[rev-vdW-DF2] Ti(HBr)(NH)Br adsorbed on N/Ti-terminated TiN(100) (remark: this method missed its lab check): formation energy referenced to solid Ti and gas-phase HBr, NH3 and H2 = -2.95 eV
[r2SCAN-D4//ωB97X-D3(BJ)] gas-phase dissociative electron attachment e⁻ + TiCl4(PMe3) → TiCl3(PMe3) + Cl⁻ (remark: not checked against measurements): reaction threshold energy from thermochemistry at 0 K = 0.01 eV
[PBE0-D3(BJ)//ωB97X-D3(BJ)] gaseous CoF(NH2)⁺, quintet, cation of: amidofluorocobalt (remark: the triplet is spin-contaminated, so the true gap may differ much; a ground state's spin is unsure): ΔE_elec(triplet − quintet) = 0.07 eV
[scalar-relativistic MP2] isolated neutral Cr–Os diatomic system, lowest electronic state found, spin-unrestricted (remark: unlike r2SCAN's): net number of unpaired electrons at 0.45 Å = 4, net number of unpaired electrons at 1.8 Å = 0.00
[PBEsol on rescaled r2SCAN geometries] molybdenum in Im-3m, No. 229, freestanding 1.42 nm thick membrane with (100) surface orientation, made, 9 atomic layers, 300 K, current along [011] (remark: not checked against measurements): ballistic-limit G/W (chemical potential shift Δμ = -0.2 eV) = 16.9 G₀/nm, ballistic-limit G/W (chemical potential shift Δμ = -0.1 eV) = 16.6 G₀/nm, ballistic-limit G/W (chemical potential shift Δμ = +0.1 eV) = 18.7 G₀/nm, ballistic-limit G/W (chemical potential shift Δμ = +0.2 eV) = 17.9 G₀/nm
[rev-vdW-DF2] HfO2(-111) (monoclinic, clean surface), band of the antisymmetric Hf-O stretch of O bonded to three Hf (mixed with the skeletal bend at Hf bonded to seven O; one mode per cell) at the reacting site after the step HfCl4 → HfCl3* + Cl*, 1.3 nm² cell (remark: the product may have lower forms): average length of the stretching bonds = 1.961 Å
[HSE06 on r2SCAN geometries] amorphous In-Ga-Zn oxide (In:Ga:Zn = 2:1:1), O atom (bonded to 2 In and 1 Ga; 3.75 Å from the defect) at an O vacancy (charge 0; the missing O was bonded to 2 In and 1 Ga; nearest metals Ga at 1.6 Å, In at 1.7 Å, In at 2.2 Å, Zn at 3.8 Å and In at 3.9 Å) (remark: such values missed their lab check; a learned potential made the glass): ¹⁷O quadrupole coupling constant (C_Q) = 5.30 MHz
[r2SCAN+rVV10//rev-vdW-DF2] reaction Al(Me-amd)Cl2* → AlCl2* + Me-amd* on Al-terminated RuAl(100), Me-amd: N,N'-dimethylacetamidinate (remark: this method puts whole depositions too far uphill): energy of reaction with all species adsorbed separately = 0.54 eV
[scalar-relativistic r2SCAN] an isolated pair of neutral O and Ba atoms, lowest electronic state found, positive if the Ba end is positive: dipole moment μ at an interatomic distance of 0.5 Å = 0.40 D, dipole moment μ at an interatomic distance of 0.6 Å = 3.59 D, dipole moment μ at an interatomic distance of 0.7 Å = 3.92 D, dipole moment μ at an interatomic distance of 0.8 Å = 3.53 D, dipole moment μ at an interatomic distance of 0.9 Å = 2.28 D, dipole moment μ at an interatomic distance of 1 Å = 1.14 D
[r2SCAN meta-GGA] cubic diamond (carbon), Mn_i defect, in the lowest form on its migration path (remark: this method missed its lab check): algebraically smallest eigenvalue of Pij, the elastic dipole tensor, in the 0 charge state (positive if the crystal expands) = 17.1 eV, second-largest principal component of the elastic dipole tensor for charge state 0 (positive if the defect expands the lattice) = 38.1 eV, P1 in the 0 charge state (elastic dipole principal values ordered P1 ≥ P2 ≥ P3, positive for dilatation of the crystal) = 81.7 eV
[optB88-vdW//rev-vdW-DF2] the reaction Rh(MeCp)(chd)* + O* → Rh(chd)* + cyclo[C(CH3)(O)CHCHCHCH]* on Rh(211), chd: 1,3-cyclohexadiene (remark: this method puts whole depositions too far uphill): energy of reaction with all species adsorbed separately = -1.12 eV
[CCSD(T)//ωB97X-D3(BJ)] gas-phase dissociative ionization e⁻ + BH2(NEt2) → BH(NEt2)⁺ + H + 2 e⁻ (remark: not checked against measurements): reaction threshold energy from thermochemistry at 0 K = 10.59 eV
[r2SCAN with a full core hole] amorphous InGaZnO4 of low density (5.24 g/cm³), O atom (neighbours Ga at 1.82 Å (which has 4 O), In at 2.15 Å (6 O), In at 2.18 Å (5 O)), defect-free, quenched sample 4, 1 eV broadening, energy scale calibrated to ZnO's measured peak (remark: not checked against measurements; a learned potential made the glass): O K-edge XAS peak cross-section (1st of 3 peaks) = 1.09 Mb, σ_abs at O K-edge peak 2 of 3 = 0.78 Mb, O K-edge absorption cross section at the 3rd of 3 peaks = 0.52 Mb
[PBEsol (partly with r2SCAN force constants) + T-matrix and Boltzmann transport] 4H-silicon carbide in P63mc, No. 186, Mg_C defect, 4H polytype, quasi-cubic (k) C site, neutral, Mg relaxed off the site, like an interstitial beside a vacancy, 1e20 defects/cm³, averaged over directions (remark: the same calculation in r2SCAN missed its lab check; from a small supercell, whose images affect the defect strongly): κL reduction at 300 K = 66 %, increase in thermal resistivity at 300 K = 4.6 m K/kW
[harmonic transition-state theory on rev-vdW-DF2] H2O* + F* -> HF* + OH* on Ir (111) (remark: this method missed its lab check on barriers; the saddle is only one stage's, and another may be higher; DFT didn't follow the whole path): log10 k_fwd (s⁻¹ per site, unit coverages) at 200 °C = 10.5, log10 k_fwd (s⁻¹ per site, unit coverages) at 300 °C = 11.0, log10 k_fwd (s⁻¹ per site, unit coverages) at 400 °C = 11.3, common logarithm of the rate constant of the back reaction in s⁻¹ per site, at 300 °C and unit coverages = 12.8
[r2SCAN meta-GGA] H at the Σ13 (320)[001] symmetric tilt grain boundary in fcc Cu, most stable interstitial site, one solute atom per 0.69 nm² (remark: this method missed its lab check): solute binding energy relative to an interstitial site in bulk Cu, negative if bound = -0.26 eV